bare Mo(110) slab, reaction C2H5O* → C2H4O + H* at a full inhibitor layer of ethanol (bound by EtOH → C2H5O* + ½ H2; 5.9 per nm²), 1.54 nm² surface unit cell | transition-state theory on rev-vdW-DF2//r2SCAN+rVV10 (remark: r2SCAN+rVV10 missed its lab check on layers' densities and losses; the initial surface has a lower form; the loss may only thin the layer; with estimated vibrations) | log10(r<sub>net</sub> / s⁻¹) per site at 150 °C, competing reactions neglected: -0.8 | log10(r<sub>net</sub> / s⁻¹) per site at 250 °C, competing reactions neglected: 2.6 | log10(r<sub>net</sub> / s⁻¹) per site at 350 °C, competing reactions neglected: 4.9 | log10(r<sub>net</sub> / s⁻¹) per site at 450 °C, competing reactions neglected: 6.5
Si0.5Ge0.5(100)-(2×1), with one H on each dimer atom, reaction Ge-H* + B2H6 → Ge-B2H5* + H2, 1.22 nm² cell, gas at 10 Pa | transition-state theory on r2SCAN+rVV10 (remark: this method missed its lab check on sticking probabilities; one random arrangement of the alloy; other bonds change too) | log10(r<sub>net</sub> / s⁻¹) per site at 150 °C, competing reactions neglected: -10.9 | log10(r<sub>net</sub> / s⁻¹) per site at 250 °C, competing reactions neglected: -8.4 | log10(r<sub>net</sub> / s⁻¹) per site at 350 °C, competing reactions neglected: -6.7 | log10(r<sub>net</sub> / s⁻¹) per site at 450 °C, competing reactions neglected: -5.4
bare Cu(111) slab, reaction [C5H7O2]* + HfCp(OMe)3 → OMe* + [C5H7O2]Hf(C5H5)(OMe)2* (HfCp(OMe)3 = (cyclopentadienyl)trimethoxohafnium) at a full inhibitor layer of acetylacetone (enol) (bound by Hacac → C5H7O2* + ½ H2; 2.7 per nm²), 1.48 nm² slab cell, gas phase at 10 Pa | transition-state theory on optB88-vdW//r2SCAN+rVV10 (remark: not checked against measurements; a higher saddle may lie on the way; a product has no bond to the surface, and might desorb; an unconfirmed saddle; the product can fall back, so it assumes a further step that takes 1 s; with estimated vibrations) | log10(r<sub>net</sub> / s⁻¹) per site at 150 °C, competing reactions neglected: -6.1 | log10(r<sub>net</sub> / s⁻¹) per site at 250 °C, competing reactions neglected: -6.7 | log10(r<sub>net</sub> / s⁻¹) per site at 350 °C, competing reactions neglected: -8.2
monoclinic HfO<sub>2</sub>(-111) hydroxylated to 2.3 OH/nm² at terminal sites and 2.3 OH/nm² at bridging sites, reaction Ru(tmm)(CO)3 → Ru(tmm)(CO)2* + CO (Ru(tmm)(CO)3 = tricarbonyl(trimethylenemethane)ruthenium) at a full inhibitor layer of (dimethylamino)trimethylsilane (bound by SiMe3(NMe2) + H* → SiC3H9* + C2H7N; 3.1 per nm²), less one molecule per cell,, 1.31 nm² slab cell, gas phase at 10 Pa | transition-state theory on rev-vdW-DF2//r2SCAN+rVV10 (remark: not checked against measurements; the reference layer relaxed to a lower form; with estimated vibrations) | log10(r<sub>net</sub> / s⁻¹) per site at 150 °C, competing reactions neglected: -26.8 | log10(r<sub>net</sub> / s⁻¹) per site at 250 °C, competing reactions neglected: -21.9 | log10(r<sub>net</sub> / s⁻¹) per site at 350 °C, competing reactions neglected: -18.5